First-principles data

Calculations on an ordered monolayer of the carboxylic acid C7H5F9O2 (R-COOH → RCOO* + ½ H2, R = 1H,1H,2H,2H-perfluorohexyl) on pristine Pt(111) (3 molecules per nm², 1 per cell) with rev-vdW-DF2 yield a number of tail bonds in the gauche conformation of 0 per cell, an avg. no. of bonds to substrate of 2 per molecule and an average length of the bonds between the molecule's oxygen and surface platinum of 2.11 angstrom. With r2SCAN+rVV10, we obtain for a tetragonal P4mm PbZr₀.₅Ti₀.₅O₃(001) ferroelectric capacitor with Au(001) electrodes under short-circuit boundary conditions (16 cation planes thick, ending in (Zr,Ti)O2 below and PbO above, ordered alloy, fcc Au strained to fit the film, abrupt single-domain model, polarized toward the top interface, planes counted from the interface that the polarization points away from) (remark: not checked against measurements) a LDOS at E_F (cation plane 1) of 0.0098 per eV per cation, a LDOS at E_F (cation plane 2) of 0.0029 per eV per cation, a LDOS at E_F (cation plane 3) of 0.00060 per eV per cation, a LDOS at E_F (cation plane 4) of 5.3e-05 per eV per cation, a LDOS at E_F (cation plane 5) of 2.2e-05 per eV per cation and a LDOS at E_F (cation plane 6) of 1.2e-06 per eV per cation. Calculations on Mn_Al in α-alumina (charge +1, spin 3/2, about C3 symmetry, nucleus: O with 3 Al at 1.88 to 2.02 Å and 1 Mn at 1.92 Å, 1.92 Å from the atom with the most spin, mean of 3 alike) with PBEsol on HSE06 geometries (remark: the sign means little, as η is near 1) yield a ¹⁷O quadrupolar coupling constant C_Q of -3.11 MHz. Calculations on the (Zr_B + V_B) complex in cubic boron nitride (in the lowest form on its migration path) with r2SCAN meta-GGA (remark: not checked against measurements) yield a lowest eigenvalue of the elastic dipole tensor in charge state -2, with the Fermi level at the VBM (positive for lattice expansion) of 15.6 eV, a median eigenvalue of P_ij for q = -2 and E_F = E_v (positive = lattice expansion) of 47.5 eV and a largest principal value of the elastic dipole tensor in charge state -2 with the Fermi level at the VBM (positive for lattice expansion) of 60.0 eV. Calculations on cleavage along a (111) plane doped with W at Rh sites in rhodium [Fm-3m, #225] (4.0 W per nm² or 1 per 4 primitive cells of the plane, neutral cell, cut between atomic planes 2.19 Å apart) with r2SCAN meta-GGA (remark: not checked against measurements; r2SCAN probably overstates the clean faces' magnetism) yield an ideal work of separation to form two relaxed surfaces of 4.92 J/m^2. With PBEsol on HSE06 geometries, we obtain for S_C in diamond (carbon) (charge -1, spin 1/2, about C2v symmetry, nucleus: C with 4 C at 1.52 to 1.55 Å, 2.54 Å from the atom with the most spin, mean of 2 alike) (remark: probably depends on the cell's size) a ¹³C isotropic hyperfine parameter a_iso of 26.7 MHz, a b(¹³C) (where A∥ = a + 2b) of 0.54 MHz and an atomic spin population (Voronoi partitioning) of 0.010 electrons. Calculations on an O atom (bonded to 2 Ga and 1 Zn; 3.48 Å from the defect) at an O vacancy (charge 0; the missing O was bonded to 3 Ga; nearest metals Ga at 1.5 Å, Ga at 1.9 Å, Ga at 2.2 Å, Ga at 3.1 Å and Zn at 3.4 Å) in gallium zinc oxide (amorphous, 2 Ga per 1 Zn) with HSE06 on r2SCAN geometries (remark: such values missed their lab check; a learned potential made the glass; includes a lasting rearrangement of the glass; the sign means little, as η is near 1) yield a ¹⁷O C_Q of 4.18 MHz. With rev-vdW-DF2, we obtain for the band of the bend of NH bonded to two Si (2 modes per cell) at the reacting site before the step Ru(chd)(CO)3 → Ru(chd)(CO)2* + CO (chd = 1,3-cyclohexadiene) on β-Si₃N₄(0001) surface terminated with 6.0 NH₂ and 6.0 NH per nm² (1.5 nm² cell) (remark: such values missed their lab check in r2SCAN+rVV10) a harmonic vibrational frequency (intensity-weighted average) of 1191 1/cm. With binary-encounter-Bethe (BEB) theory on G0W0 levels//ωB97X-D3(BJ), we obtain for gaseous Zr(MeCp)2Me (name: methylbis(methylcyclopentadienyl)zirconium) (remark: not checked against measurements) a k_ion (Maxwellian electrons, k_BT = 2 eV) of 3e-15 m³/s, a k_ion (Maxwellian electrons, k_BT = 3 eV) of 1.5e-14 m³/s, a k_ion (Maxwellian electrons, k_BT = 5 eV) of 7.4e-14 m³/s and a k_ion (Maxwellian electrons, k_BT = 10 eV) of 3.2e-13 m³/s. With r2SCAN + T-matrix and Boltzmann transport, we obtain for Alᵢ in zinc oxide (charge +3, no free-carrier scattering, 1e20 defects/cm³, 300 K, relaxation-time approximation) (remark: this method missed its lab check on dopants that give free carriers; the defect's scattering is probably a little low; rough, as an atom is too loosely held to be harmonic; its structure depends on the supercell's size) a vibrational frequency below which modes carry 50% of the phonon heat flux of 2.0 THz and a mean free path below which phonons carry 50% of the heat of 34 nm. Calculations on one H atom on free-standing graphene with a V2 defect (at the transition state for passing through) with RPBE-D3(0) on r2SCAN+rVV10 geometries (remark: the spin state depends on the k-mesh) yield a total magnetic moment of 0.00 μ_B. With rev-vdW-DF2//r2SCAN+rVV10, we obtain for the reaction La* + 3 F* + 3 NH3(g) → La vacancy + La(NH2)3(g) + 3 HF(g) at a top La atom (originally bonded to 9 F) on LaF₃(0001) (1.33 nm² cell) (remark: r2SCAN+rVV10 missed its lab check on which materials etch) an overall reaction energy per atom removed of 9.99 eV. Calculations on the (W_Hf + V_Zr) complex in ordered Hf₀.₅Zr₀.₅O₂ [Pc, #7] (polar orthorhombic phase, Hf and Zr in alternate (001) planes, charge -1, spin 1/2, about C1 symmetry, nucleus: Zr with 7 O at 2.00 to 2.29 Å, 2.13 Å from the atom with the most spin) with DD-PBE0 on HSE06 geometries (remark: this charge is never the stable one) yield a C_Q(⁹¹Zr) of 31.7 MHz and an atomic spin population (Voronoi partitioning) of -0.013 electrons. With r2SCAN meta-GGA, we obtain for crystalline Si₃Ge (P-4m2) with 7.5×10²⁰ cm⁻³ of Tl impurities at 2.08% Si-site occupancy (ordered alloy, periodic array of neutral dopants, site beside 2 Si and 2 Ge, at the undoped r2SCAN lattice, site symmetry mm2) (remark: not checked against measurements; another form is close in energy, and other methods may prefer it) a lattice strain parallel to c on releasing the cell constraint of 0.452 %, a stress-free strain perpendicular to c of 0.257 %, a ratio of linear lattice strain to dopant concentration, ε/N of 4.28 Å3 and a calculated band gap change due to dopant-induced lattice strain alone of 0.012 eV. With rev-vdW-DF2 on rescaled r2SCAN+rVV10 geometries, we obtain for decohesion between adjacent (0001) planes in zirconium disulfide [P-3m1, #164] (1T polytype, cut between atomic planes 2.97 Å apart, with S outermost on both sides) (remark: not checked against measurements) a relaxed work of separation W_sep in the 1×1 surface cell (both surfaces combined) of 0.326 J/m^2, an unrelaxed work of separation (both surfaces combined) of 0.326 J/m^2 and a critical cleavage stress σ_c (rigid blocks, estimated at the separation where the r2SCAN+rVV10 stress peaks) of 1.62 GPa. Calculations on lanthanum diffusing by the vacancy mechanism in zirconium disilicide [Cmcm, #63] (on Si's site, paired with a vacancy of Si, axes c < a < b) with PBEsol on r2SCAN geometries (remark: not checked against measurements; activation energies built on it missed their lab check) yield an E_m along [100] of 2.14 eV, an upper bound on E_m for in-plane migration in (010) of 2.27 eV and an upper bound on the 3D migration barrier of 3.62 eV.